| formula | symmetry | system | method | remark | result |
|---|---|---|---|---|---|
| a Si dangling bond (backed by three O) near the interface of nitrided SiO2 on Si(110) | - | 6.1 Å into the amorphous SiO2 from interface 1, total charge 0, reaction: Si• + H2 → Si-H + H | r2SCAN + transition-state theory with a kT/h prefactor | one path at one site in one model; the same calculation in HSE06 missed its lab check | log10 k$_f$ (k$_f$ in s⁻¹, ZPE-corrected) at 125 °C 8.6; log10 k$_f$ (k$_f$ in s⁻¹, ZPE-corrected) at 400 °C 10.6 |
| amorphous InGaZnO$_4$ (a-InGaZnO$_4$) | - | O atom (neighbours Zn at 2.02 Å (which has 4 O), In at 2.20 Å (6 O), In at 2.23 Å (5 O), In at 2.31 Å (6 O); 2.59 Å from the defect) at an O vacancy holding one H (charge -1; as H on metal; the missing O was bonded to 2 In and 2 Zn; nearest metals In at 2.0 Å, Zn at 2.0 Å, In at 2.5 Å, Zn at 2.8 Å and Ga at 3.6 Å) | LAK ΔSCF on r2SCAN geometries | not checked against measurements; a learned potential made the glass; it may ionize in a larger cell; metals trap two of the electrons, and in HSE06 such forms are almost never as stable as charge +1; without the cell's charged background, about 0.2 eV higher per unit of positive charge | E$_B$(O 1s) − ⟨E$_B$(O 1s, defect-free film)⟩ -0.24 eV |
| 4H-SiC | - | silicon self-interstitial, 4H polytype, charge 0, Cs symmetry, local vibrational mode: the 2nd highest of 4 found about its light atoms, mainly a stretch of Si-Si, in a phonon gap | DFT-r2SCAN | further local modes may be missing | fractional contribution to the mode kinetic energy from one Si neighbor 2.14 Å from the defect's Si 0.23; fraction of the mode's kinetic energy localized on the defect's Si atom 0.14; greater of the fractional contributions to the mode kinetic energy from the 2 C neighbours 2.03 Å away from the Si of the defect 0.10; mode KE fraction on one C at 2.03 Å from defect Si (lower of 2 values) 0.09; squared amplitude of the normalized mass-weighted eigenvector on a C atom close to the defect 0.06 |
| neutral Br atom interacting with a neutral Hf atom in vacuum | - | ΔE = E$_{pair}$ − ΣE_atom, lowest electronic state identified | scalar-relativistic CCSD(T) | not checked against measurements; lacks spin-orbit coupling, which matters here | interaction energy at a separation of 1.8 Å 3.132 eV |
| amorphous indium gallium zinc oxide with an atomic ratio of In:Ga:Zn = 1:3:6 | - | In atom (neighbours O at 2.06, 2.11, 2.13, 2.18 and 2.22 Å; nearest metal Zn at 2.99 Å; 3.53 Å from the defect) at an O vacancy (charge +1; the missing O was bonded to 3 In and 1 Zn; nearest metals In at 2.3 Å, Zn at 2.5 Å, In at 2.5 Å, In at 2.6 Å and In at 3.0 Å) | DFT-r2SCAN | not checked against measurements; a learned potential made the glass; it may ionize in a larger cell; this method's Ga and In couplings were 30 to 70% too small in two measured radicals; the isotropic part lacks core polarization; this form is never the stable one in HSE06 | a$_{iso}$(¹¹⁵In) 123 MHz; ¹¹⁵In HFCC (smallest-magnitude principal component) 121 MHz; ¹¹⁵In A-tensor principal value (middle by absolute value) 122 MHz; ¹¹⁵In hyperfine interaction along the principal axis of strongest coupling 125 MHz |
| free-standing Hf$_{0.5}$Zr$_{0.5}$O$_2$ slab (parent phase: polar orthorhombic Pca21, orientation: (011), cation layers: 8) | - | polar axis c, Hf and Zr in alternate planes, with 1 × (O replaced by N on the positive face and H⁺ added on the negative face) per 37 Å² cell | r2SCAN+rVV10 | not checked against measurements; sensitive to the arrangement of H | vacuum level difference between the polar faces (positive minus negative) 0.26 eV |
| gaseous ZrOBr | - | name: bromooxozirconium | PBE0-D3(BJ)//ωB97X-D3(BJ) | not checked against measurements | vertical ionization energy 7.24 eV; IE_ad 7.15 eV; vertical electron affinity 1.45 eV; adiabatic electron affinity 1.51 eV; anion vertical detachment energy 1.58 eV |
| single platinum atom on the (0001) face of titanium | - | - | r2SCAN+rVV10 | this method missed its lab check on metal adatoms | ΔE$_{ads}$ from the free atom (negative = exothermic) -7.199 eV |
| bare TiN(100) | - | reaction BuCN → C5H8N* + H* (by C-H scission, on the surface's metal atoms; BuCN = pentanenitrile), 1.16 nm² cell, gas at 10 Pa | transition-state theory on rev-vdW-DF2//r2SCAN+rVV10 | this method missed its lab check on sticking probabilities | E$_a$(from adsorbed state, 250 °C) in the Arrhenius rate law 1.26 eV; decadic logarithm of the rate coefficient in s⁻¹ for reaction out of the adsorbed state at 250 °C 0.5; log10 of the reverse rate constant in s⁻¹ at 250 °C 3.1; log10 of the reaction probability at 250 °C -9.1 |
| atomic Al adsorbed on an L1_2 Al$_3$Li(110) slab ending in a mixed Al–Li layer | - | surface atoms displaced to the lowest-energy structure found in the as-cut cell | PBEsol + transition-state theory with r2SCAN vibrations | the same calculation in r2SCAN missed its lab check on pure metals' adatoms; its lowest form is Al on Li's site plus Li adatom; this form of the face wouldn't be stable in equilibrium | decimal logarithm of the defect diffusivity in cm²/s for surface migration along [001] at 300 °C -5.1; log10 surface mass diffusivity δD [cm³/s], stoichiometric crystal, [001] direction, 100 °C -18.5; log10 surface mass diffusivity δD [cm³/s], stoichiometric crystal, [001] direction, 300 °C -15.5; log10 surface mass diffusivity δD [cm³/s], stoichiometric crystal, [001] direction, 400 °C -14.7 |
| self-trapped holes (a peroxide at charge +2) in amorphous In-Ga-Zn oxide (In:Ga:Zn = 4:2:3) | - | - | HISS | a learned potential made the glass; not checked against measurements, and a related check on crystals missed | std. dev. of the (+2/0) CTL over VBM sites 0.22 eV; VBM-referenced (+2/0) transition level standard deviation over sites at the upper edge of the valence band 0.22 eV |
| amorphous Al2O3 with 7.2 OH per nm² | - | Si atom (in I3Si; bonded to 3 I, and to O of the surface) of reacted SiI4 (split into I3Si (on O) and I (with no bond to the surface)), coverage 0.90 per nm² | HSE06 ΔSCF on r2SCAN+rVV10 geometries | not checked against measurements; one small patch, and a learned potential made the glass; the surface is metastable, as it has a lower form; other products may be lower | E$_B$(Si 2p3/2) − E$_B$(Si 2p3/2 of Si bonded to 4 I in gas-phase SiI$_4$) -0.96 eV |
| wurtzite AlN with Mg on 4.17% of the cation sites and Hf on 4.17% of the cation sites | - | stress-free, one quasi-random Al44Mg2Hf2N48 cell | DFT-r2SCAN | - | stiffened longitudinal acoustic velocity along c 10.08 km s⁻¹ |
| the gas-phase dissociative ionization e⁻ + Mo(OH)2 → Mo(OH) + OH⁺ + 2 e⁻ | - | - | PBE0-D3(BJ)//ωB97X-D3(BJ) | not checked against measurements | 0 K thermochemical limit for the reaction 17.11 eV |
| an adlayer of NO on Hf/N-terminated HfN(100) | - | 1.03 nm² cell | RPBE//rev-vdW-DF2 | not checked against measurements; the surface itself rearranges | adsorption energy per adsorbate averaged over the adlayer, 5.8 per square nanometre, negative if bound -2.10 eV; adsorption energy per adsorbate averaged over the adlayer, 6.8 per square nanometre, negative if bound -1.87 eV |
| 2H-AlN | - | defect pair of the nitrogen self-interstitial and interstitial hydrogen, Q = -1, S = 1/2, point group ~Cs | DFT-HSE06 | this charge is never the stable one | total spin population on the Al atoms 0.04 electrons; total spin population on the H atoms 0.06 electrons; total spin population on the N atoms 0.90 electrons |
| a free-standing (110) film of 8 cation layers cut from monoclinic (P21/c) HfO2 | - | with 3 H2O taken up on each face per 38 Å² cell | r2SCAN+rVV10 | not checked against measurements | total energy referenced to the bulk monoclinic (P21/c) crystal and isolated H$_2$O molecules at T = 0 K -82.4 meV per cation |
| CoSi$_2$(111) (bare, Si-Co-Si termination) | - | surface Co atom (bonded to 7 Si, and to Cl of the adsorbate; 0.5 Å below the adsorbate-free surface's top heavy atom) beside reacted SiMe2Cl2 (split into C2H6ClSi (on Co) and Cl (on Co and Si)), at a coverage of 0.91/nm² | r2SCAN+rVV10 | other products may be lower | d$_{min}$(Co–Si) 2.26 Å; longest Co-Si bond distance 2.39 Å; d(Co–Cl_ads) 2.39 Å |
| tetragonal (P42/nmc) HfO2 with Ti on 12.5% of the cation sites | - | clamped to the polar phase's (001) plane at 0% biaxial strain, in its own lowest orientation, one quasi-random Hf28Ti4O64 cell | DFT-PBEsol | the same calculation in r2SCAN+rVV10 missed its lab check; the tetragonal cell is distorted, and is tetragonal only on average | mean static k value at fixed strain 39.5; clamped out-of-plane static dielectric constant with the c axis lying in the film plane 48.4; smallest principal component of the clamped static dielectric tensor 19.4; middle eigenvalue of the static dielectric tensor at fixed strain 46.8; maximum principal value of the clamped static dielectric tensor (constant strain) 52.2 |
| gas-phase abstraction from SiH$_2$I$_2$ by SiH$_3$ to form SiH$_2$I and SiH$_3$I | - | - | PBE0-D3(BJ)//ωB97X-D3(BJ) | - | enthalpy change from reactants to products at 298 K -8.3 kJ mol⁻¹ |
| β-Ga$_2$O$_3$ (space group C2/m) doped with 1.6×10²¹ cm⁻³ Zr (4.17% substitution on the Ga sublattice) | - | dopants: neutral and periodic, site neighbors: 6 O, lattice: undoped r2SCAN, site symmetry: m, SOC: off | HSE06 on r2SCAN geometries | this method missed its lab check | calculated host band gap change from the same number of free electrons alone (jellium countercharge, no dopant atoms) -0.168 eV; increase in the optical gap ΔE$_g$,opt (undoped host, equal electron density in jellium) 1.290 eV; optical effective mass of the undoped host with the same number of electrons added in a jellium background 0.450 m_0; unscreened plasma energy E$_p$ of the undoped host with an equal conduction-electron density on a uniform positive background 2.20 eV |
| breaking of the Zr-O bond in a cluster model of ZrO$_2$, Zr(OH)$_2$F-OZr(OH)$_3$, on reaction with F⁻ in the aqueous phase | - | microsolvated by 3 extra waters, 1 mol/L etchant, metal binds the entering ligand first | r2SCAN-D4/SMD//B3LYP-D4 | this method missed its lab check; the change with temperature is unreliable; the metal has fewer neighbors than in many solids, so may react far more easily than its film; the metal may hold too few waters; ωB97M-V's barriers on metals are below measured ones; forms with a further bridge, which can be much lower, were left out | per-bond log10 TST rate (rate in s⁻¹) for 1 M etchant at T = 80 °C 4.9 |
| monoclinic ZrO2 | P21/c | Cl on O's site, charge 0, spin 1/2, on the O site with 3 Zr at a mean 2.09 Å, about C1 symmetry, nucleus: Zr with 7 O at 2.06 to 2.30 Å, 5.58 Å from the atom with the most spin | PBEsol on HSE06 geometries | hardly checked against measurements for such a metal; much of the isotropic part may be the PAW potential's error; the isotropic part is numerically unsure by about 3 MHz; the orbital term is left out, and may be large; the isotropic part lacks core polarization | a$_{iso}$(⁹¹Zr) -6.26 MHz |
| P4mm PbZr$_{0.5}$Ti$_{0.5}$O$_3$(001) slab between two SrO-terminated SrMoO$_3$(001) electrodes held at the same potential | - | 17 cation planes thick, ending in (Zr,Ti)O2, ordered alloy, cubic perovskite SrMoO3 strained to fit the film, abrupt single-domain model | PBEsol on r2SCAN+rVV10 geometries | the same calculation in r2SCAN+rVV10 missed its lab check; carriers spilled into the film in r2SCAN+rVV10, so barriers and fields reflect a pinned band edge, not the interface; includes any change in the interface's bonding | change in the interfacial barrier E$_C$ − E$_F$ on ferroelectric switching (P away from minus toward the electrode) 1.57 eV |